First-principles data

Compound & Space group & System & Functional & Closest gallium–oxygen distance, charge state +1 [Å] & Gallium displacement from the lattice site in the +1 charge state [Å] \\
\hline
MgZnO2 & Pmc21 & Ga on Zn's site, an ordered alloy & DD-RSH-CAM & 1.85 & 0.00 \\